Computed values

At the r2SCAN+rVV10 level, 29.3In$_{2}$O$_{3}$-57.1SnO$_{2}$-13.6Ga$_{2}$O$_{3}$ glass (mol%) (remark: a learned potential made the glass) shows a mass density ρ$_{m}$ of 6.490 g/cm^3, a modulus of elasticity of 116 GPa, an average number of nearest neighbors per cation of 5.57, a mean bond length of 2.079 Å and an energy of formation of -1.81 eV per atom.
At the r2SCAN+rVV10 level, 89La$_{2}$O$_{3}$-11Al$_{2}$O$_{3}$ glass (mol%) (remark: a learned potential made the glass) shows a mass density ρ$_{m}$ of 6.001 g/cm^3, a modulus of elasticity of 82.7 GPa, an average number of nearest neighbors per cation of 6.15, a mean bond length of 2.408 Å and an energy of formation of -3.62 eV per atom.
According to a learned potential, 78SiO$_{2}$-12.8Al$_{2}$O$_{3}$-9.1Y$_{2}$O$_{3}$ glass (mol%) has a ρ$_{mass}$ of 2.739 g/cm^3, an atomic number density ρ$_{0}$ of 70.38 atoms/nm³ and a coordination number averaged over all cations of 4.386.
According to r2SCAN+rVV10, 37B$_{2}$O$_{3}$-42.5SiO$_{2}$-20.5TiO$_{2}$ glass (mol%) (remark: a learned potential made the glass) has a mass density ρ$_{m}$ of 2.281 g/cm^3, a modulus of elasticity of 41.1 GPa, an average number of nearest neighbors per cation of 3.58, a mean bond length of 1.548 Å and an energy of formation of -2.78 eV per atom.